Calculations on Pb5Bi2S8 in Cmcm with G0W0 from r2SCAN (with r2SCAN's spin-orbit coupling added) yield a calculated least direct gap by G0W0 with spin-orbit coupling of 0.54 eV and a calculated excess of the least direct gap over the band gap by G0W0 with spin-orbit coupling of 0.00 eV.
With G0W0 from r2SCAN (with r2SCAN's spin-orbit coupling added), we obtain for CaMg₃GeN₄ in Cm a calculated least direct gap by G0W0 with spin-orbit coupling of 2.77 eV and a calculated excess of the least direct gap over the band gap by G0W0 with spin-orbit coupling of 0.02 eV.
Calculations on LaAsSe₄ in P1̄ with G0W0 from r2SCAN (with r2SCAN's spin-orbit coupling added) yield a calculated least direct gap by G0W0 with spin-orbit coupling of 1.36 eV and a calculated excess of the least direct gap over the band gap by G0W0 with spin-orbit coupling of 0.03 eV.
With G0W0 from r2SCAN (with r2SCAN's spin-orbit coupling added), we obtain for Ag₂HgGeTeS₃ in P1 a calculated least direct gap by G0W0 with spin-orbit coupling of 1.46 eV and a calculated excess of the least direct gap over the band gap by G0W0 with spin-orbit coupling of 0.00 eV.